Task: estimate the DFT-PBEsol result for a (101) slab of tetragonal CoMn8 in I4/mmm, no. 139 (9.4 Å film) (remark: doubtful).
Answer: mean nearest-neighbour distance 2.376 Å, separation of the film's two opposite outermost atomic planes 8.309 Å and minimum nearest-neighbour distance 2.342 Å

Q: What does r2SCAN0 give for a neutral tin antisite on the lithium site (site 1 of 2) in wurtz-kesterite SnCoLi2S4 (32-atom cell)?
A: The computed max. energy gap near E_F is 2.198 eV, the computed HOMO-LUMO energy gap ΔE_HL is 2.198 eV, the net spin magnetization integrated over the cell is 11 μB and the largest local spin magnetic moment μ_spin is 2.643 μB.
Experiment gives undoped SnCoLi2S4 (monoclinic, Pc) a band gap of 2.42 eV.

Q: What does DFT (r2SCAN) give for the (001) surface of Y2Pt in Pnma (17.4 Å film)?
A: The vacuum work function is 2.82 eV.

Task: estimate the MS0 result for a neutral Sr vacancy in Sr2LuNbO6 in P21/c (40-atom cell, from the pure elements) (remark: doubtful: it includes the strain energy of another functional's geometry).
Answer: defect formation energy 8.83 eV

Q: What does DFT (r2SCAN) give for orthorhombic GaBa2AsP in Pmmn, no. 59?
A: The mean density of states in a window of roughly ±0.4 eV centred on E_F is 0.271 states/eV per atom.

Task: estimate the r2SCAN+D3(BJ)-ATM result for a neutral lanthanum antisite on the calcium site in rhombohedral TaLaCa2O6 in R-3, no. 148 (30-atom cell).
Answer: net spin magnetization integrated over the cell 1 μB and largest local spin magnetic moment μ_spin 0.371 μB

Task: estimate the DFT (r2SCAN) result for a (010) film of CdMg5S6 (about 11 Å thick ({110} on the underlying cubic axes)).
Answer: ionization potential 5.15 eV

Q: What does hybrid DFT (HSE06) give for the (100) surface of RbNaO in P4/nmm (10.1 Å film)?
A: The computed direct band gap is 1.951 eV.

Q: What does SevenNet-l3i5 (machine-learned potential) give for hexagonal AlNbZrC in P-6m2, no. 187?
A: The atomic volume is 16.0 Å³ per atom.

Task: estimate the DFT-PBEsol result for Al substituting for Ge (site 3 of 3) in Sr2PtCu3Ge4 in C222 (1 in 12).
Answer: substitution energy 0.20 eV

Q: What does SOGGA give for boron at the carbon position (site 2 of 4) in rhombohedral MoNb4Ta2C7 in R-3m, no. 166 (4.76% B)?
A: The mean density of states in a window of roughly ±0.4 eV centred on E_F is 0.389 states/eV per atom.

Task: estimate the PET-OMat-S (machine-learned potential) result for monoclinic In2AgCu5Au in Cm, no. 8.
Answer: S-wave velocity of the polycrystalline material 1.615 km/s and elastic-constant Debye temperature T_D 218.3 K

Q: What does DFT (r2SCAN) give for sulfur at the carbon position in cubic dititanium carbide (25% S)?
A: The mean density of states in a window of roughly ±0.4 eV centred on E_F is 0.779 states/eV per atom.

Task: estimate the DFT (r2SCAN) result for a neutral Al vacancy in Hf3RhCo2Al3 in P31m (27-atom cell).
Answer: average displacement of first-nearest-neighbor atoms away from the defect site -0.073 Å and largest displacement of a host atom 0.322 Å

Task: estimate the rVV10 result for P substituting for Po in Pb2Bi2S3Po2 in P-3m1 (1 in 8) (remark: doubtful).
Answer: substitution energy 1.07 eV

Q: What does MACE-MPA-0 (machine-learned potential) give for trigonal InAlSrGe2O8 in P3, no. 143 (remark: doubtful: the cell and its end members may not have kept one structure)?
A: The enthalpy of mixing ΔH_mix from the P-3 end members SrAl2Ge2O8 and SrIn2Ge2O8 is 29.30 meV/atom.